DFT results

## TlBi2O4F (C2/m, monoclinic)
SevenNet-0 (machine-learned potential) results
formation energy per atom: -1.27 eV per atom